Computed values

| Crystal | Space group | System | observed | Theory | Calculated band gap [eV] |
|---|---|---|---|---|---|
| zinc-blende GaP | F-43m | -1% biaxial strain in the (001) plane | unstrained GaP (zincblende, F-43m): band gap 2.25 eV (indirect) | DFT (PBE) | 1.48 |
| rock-salt KH | - | - | - | rSCAN | 3.82 |
| In4P3Sb | I-42m | - | - | DFT-LDA | 0.21 |
| ZnAu | Pm-3m | lattice fixed to that of CuZn | unstrained ZnAu (CsCl type, Pm-3m): band gap 0 eV (a metal, no gap) | revTPSS | 0.00 |
| antiperovskite Ca3NSb | - | [001] axis strained uniaxially by +0.8% | - | HSE06 hybrid DFT | 1.09 |
| 2H-NbLiS2 | - | - | - | GW (G0W0@PBE) | 1.06 |
| ordered AlAs0.5Sb0.5 | P-4m2 | under 4 GPa | - | DFT-LDA | 0.62 |
| AlGa2P3 | I-4m2 | lattice fixed to that of In2AlP3 | - | HSE06 hybrid DFT | 1.85 |
| ordered Ga0.5Al0.5N | R-3m | - | - | r2SCAN meta-GGA | 3.03 |
| zinc-blende BeO | - | - | BeO (P63mc): band gap 10.5 eV (300 K, average over anisotropy) | GW (G0W0@PBE) | 9.46 |
| ZnSe | - | biaxially strained by +1% in the (110) plane | unstrained ZnSe (F-43m): band gap 2.8 eV (bulk) | GW (G0W0@PBE) | 2.25 |
| HfPtSi | F-43m | +1.5% biaxial strain in the (111) plane, other dimensions held | - | vdW-DF-cx | 1.16 |
| In2ScN3 | P-3m1 | - | - | DFT (PBE) | 1.06 |
| ordered Sc0.5Al0.5N | R-3m | biaxially strained by -0.8% in the (0001) plane | - | AM05 | 0.63 |
| BN | Fmm2 | - | BN (hexagonal, P63/mmc): band gap 6.4 eV (approximate) | GW (G0W0@PBEsol) | 5.02 |
| rock-salt MgS | Fm-3m | +3% uniaxial strain along [001], other dimensions held | - | GW (G0W0@PBE) | 4.03 |